First-principles data

clean Si(001)-2×1, band of the scissor of PH2 bonded to Ge (one mode per cell) at the reacting site after the step PH3(g) → PH2* + H* (at the two atoms of one dimer (bare Ge and bare Ge)), 2.4 nm² cell
functional: r2SCAN+rVV10
remark: the product may have lower forms
harmonic frequency ω: 1080 cm-1
harmonic wavenumber ν̃ of the deuterated analogue (D instead of H): 775 cm-1

amorphous SiO2 surface with 2.1 trimethylsiloxy and 2.1 OH groups per nm², band of the symmetric Si-O stretch of OH bonded to Si (mixed with the bend of OH bonded to Si; motion of the slab's own bonds; one mode per cell), computational cell 1.5 nm² in area
functional: PBEsol
remark: such values missed their lab check in r2SCAN+rVV10; one small patch, and a learned potential made the glass
harmonic frequency ω: 934 cm-1